DFT results

With DFT (PBEsol), we obtain for NaInF₄ (space group R3̄m) an enthalpy of formation of -2.6 eV per atom.

With LAK, we obtain for Mn₂ZrTiO₆ (space group R3) (remark: doubtful: it includes the strain energy of another functional's geometry) an enthalpy of formation of -3.0 eV per atom.